At the ωB97X-D3(BJ) level, the transition state of the gas-phase ligand exchange Rh(acac)(cod) + BH3 → RhH(cod) + BH2OC(CH3)(CHC(CH3)(O)) (singlet path, step 2 of 2; acac: acetylacetonate, cod: 1,5-cyclooctadiene) shows an absolute value of the imaginary frequency of 75 1/cm, a length of the extra rhodium-boron bond connecting the two reaction partners of 2.18 Å, a Mayer bond order for the additional inter-reactant Rh-B bond of 0.33, a length of the extra rhodium-hydrogen bond connecting the two reaction partners of 2.18 Å, a Mayer bond order for the additional inter-reactant Rh-H bond of 0.13 and a net Hirshfeld charge on the first reactant moiety of 0.22 e.